We ran r2SCAN on non-crystalline silicon magnesium oxynitride (Mg/(Si+Mg) = 0.13, N/(N+O) = 0.8) (remark: a learned potential made the glass) and found that its DC dielectric constant is 8.057. When non-crystalline Ge0.27Si0.34Te0.39 is calculated with r2SCAN (remark: a learned potential made the glass), the DC dielectric constant is 17.655. When amorphous Hf86La14 oxynitride with 6% N is calculated with r2SCAN (remark: a learned potential made the glass), the DC dielectric constant is 21.054. When non-crystalline In0.95Hf0.05O1.52 is calculated with r2SCAN (remark: a learned potential made the glass), the DC dielectric constant is 17.327. When non-crystalline boron-carbon-nitrogen-hydrogen (60 at.% B, 17 at.% C, 15 at.% N and 8 at.% H, density 2.468 g/cm³) is calculated with r2SCAN (remark: a learned potential made the glass), the DC dielectric constant is 10.675. When non-crystalline Zr0.69W0.21Ta0.1O2.26 is calculated with r2SCAN (remark: a learned potential made the glass), the DC dielectric constant is 22.598. We ran r2SCAN on amorphous Ge32As28Se40 (remark: a learned potential made the glass) and found that its DC dielectric constant is 13.054. When non-crystalline As0.45Se0.55 is calculated with r2SCAN (remark: a learned potential made the glass), the DC dielectric constant is 11.758. When non-crystalline Si0.77Ge0.18Al0.05O1.97 is calculated with r2SCAN (remark: a learned potential made the glass), the DC dielectric constant is 4.273. When non-crystalline Nb0.43Ti0.4La0.17O2.13 is calculated with r2SCAN (remark: a learned potential made the glass), the DC dielectric constant is 28.100. When non-crystalline Al0.8La0.15Ca0.05O1.48 is calculated with r2SCAN (remark: a learned potential made the glass), the DC dielectric constant is 11.693. We ran r2SCAN on non-crystalline Zr0.68Ta0.22Al0.1O2.06 (remark: a learned potential made the glass) and found that its DC dielectric constant is 21.071. When non-crystalline lanthanum zirconium aluminum oxynitride (Zr/(La+Zr+Al) = 0.32, Al/(La+Zr+Al) = 0.24, N/(N+O) = 0.27) is calculated with r2SCAN (remark: a learned potential made the glass), the DC dielectric constant is 22.111. We ran r2SCAN on non-crystalline Si0.54B0.4Li0.06O1.71 (remark: a learned potential made the glass) and found that its DC dielectric constant is 3.991. When hafnium lanthanum silicon oxide glass (La/(Hf+La+Si) = 0.19, Si/(Hf+La+Si) = 0.05) is calculated with r2SCAN (remark: a learned potential made the glass), the DC dielectric constant is 21.464. We ran r2SCAN on non-crystalline Hf0.87Si0.13Ox (remark: a learned potential made the glass) and found that its DC dielectric constant is 17.300. We ran r2SCAN on amorphous Al94Nb6 oxide (remark: a learned potential made the glass) and found that its DC dielectric constant is 8.957. When non-crystalline Zr0.63Hf0.25Ba0.12O1.88 is calculated with r2SCAN (remark: a learned potential made the glass), the DC dielectric constant is 21.097. We ran r2SCAN on amorphous Al80Zr20 oxide (remark: a learned potential made the glass) and found that its DC dielectric constant is 12.096. We ran r2SCAN on non-crystalline Ge0.33Te0.06Se0.61 (remark: a learned potential made the glass) and found that its DC dielectric constant is 9.139. We ran r2SCAN on non-crystalline Si0.36Te0.09Se0.55 (remark: a learned potential made the glass) and found that its DC dielectric constant is 6.710. We ran r2SCAN on non-crystalline Hf0.51Zr0.25Al0.14Ti0.1O1.93 (remark: a learned potential made the glass) and found that its DC dielectric constant is 18.874. When non-crystalline Hf0.61Zr0.23Sr0.16O1.84 is calculated with r2SCAN (remark: a learned potential made the glass), the DC dielectric constant is 19.063. When non-crystalline Ge0.21Te0.58Se0.21 is calculated with r2SCAN (remark: a learned potential made the glass), the DC dielectric constant is 20.563.